Calculated properties

[r²SCAN] cubic Ga12Lu4Pd (No. 229): mass density = 9.02 g cm⁻³, formation energy with respect to competing phases = -17 meV/atom, cohesive energy per atom = 3.84 eV per atom, density of states at the Fermi level = 0.16 per eV per atom
[r2SCAN+rVV10, for the best-conducting or the mean polarisation] tetragonal HfSiTe (No. 129) (remark: above a zero of ε1 at 1.34 eV that is too damped to count): lowest plasmon energy for the electric field along the most conductive direction or averaged over directions = 18.52 eV
[linear response in PBEsol] Pt2ZnGe3 (P-4m2): electron-phonon coupling constant = 0.47
[r²SCAN] tetragonal Al5Hf (No. 123): heat of formation = -0.25 eV per atom
[the Bethe-Salpeter equation (on r2SCAN's bands, from G0W0's gap)] RbLiGeO3 (P21), gap: G0W0: computed optical gap (first bright exciton, based on the G₀W₀ band gap) = 5.43 eV
[r²SCAN] Ti3PdO (Pm-3m): net magnetization = 0.20 Bohr magnetons per atom
[a switching path (energies and Berry phases in r2SCAN+D4)] tetragonal F4MoO (No. 79): ideal switching field = 24.3 MV/cm
[r2SCAN+rVV10, averaged at 300 K] tetragonal InRbTe2 (No. 140): average effective mass of holes = 0.84 m₀
[an independent-particle absorption spectrum (r2SCAN, shifted to HSE06's gap)] trigonal Ag2BaS2 (No. 164), gap: HSE06, wavelength: 589, thickness: 500: computed absorption onset offset E_onset − E_g = 0.05 eV, n(589 nm) = 2.76, optical anisotropy Δn (589 nm) = 0.017
[r²SCAN] hexagonal RhSc6Te2 (No. 189): heat of formation = -0.87 eV per atom
[r²SCAN] orthorhombic BaGaNdO4 (No. 19) (remark: 4f levels left out): computed band gap E_g = 4.52 eV
[Boltzmann transport at a constant relaxation time (r2SCAN's bands fitted to HSE06's, with spin-orbit coupling)] Ag3NbS4 (P-43m), temperature: 600, bands: hse06, doping: 21: CRTA Seebeck coefficient α at a p-type doping level of 10²¹ cm⁻³ and 600 K = 125 μV K⁻¹, conductivity effective mass m*_c at 600 K for a hole concentration of 10²¹ cm⁻³ = 1.07 m₀, Fermi surface complexity factor at a hole concentration of 10²¹ cm⁻³ and 600 K = 3.3, (S²σ)_max for hole doping (CRTA, τ = 10 fs, T = 600 K) = 42.6 μW/(cm K²), best-axis power factor S²σ at optimal hole doping at 600 K for a relaxation time of 10 fs = 42.6 μW/(cm K²), best-to-worst-axis S²σ ratio at 600 K, at the hole concentration that maximizes the best-axis S²σ = 1.0
[PBE] orthorhombic Cs2GeI4 (No. 63): heat of formation = -1.05 eV per atom
[r2SCAN, from the optical spectrum] tetragonal BiNa (No. 123): ħω_p (Drude) = 7.53 eV
[r²SCAN] CoNiBe2 (Fm-3m): atomic volume = 8.5 Å³ per atom
[r²SCAN] Ni2CuBe2Si (P-3m1): net magnetization = 0.00 Bohr magnetons per atom
[r²SCAN] orthorhombic BeHNb (No. 63): heat of formation = -0.36 eV per atom
[a calculation of effective masses (r2SCAN on HSE06's structure, without spin-orbit coupling)] lithium niobate-type GeO3Zn: average effective mass of holes = 2.95 m₀, conduction-band density of states effective mass = 0.26 m₀, minimum directional electron effective mass = 0.26 m₀, electron effective mass in the heaviest direction = 0.27 m₀, vertical energy gap from the conduction band edge to the next band up = 3.70 eV, valence-band DOS effective mass = 6.05 m₀
[r2SCAN+rVV10] cubic Cl6RbV (No. 216): atomic volume = 28.2 Å³ per atom
[r2SCAN, of the electrons alone, at long wavelengths] orthorhombic Ba2HfSe2Te2 (No. 55): n_max − n_min = 0.395, refraction index = 2.663
[r²SCAN] ThPtSb (P-6m2): net magnetization = 0.00 Bohr magnetons per atom
[PBE0] Ga2SiO5 (P-1): heat of formation = -2.29 eV per atom
[r2SCAN+rVV10] KLiSe3 (Cmc21): atomic volume = 25.4 Å³ per atom
[r2SCAN+rVV10] orthorhombic In4NiSr (No. 63): atomic volume = 23.1 Å³ per atom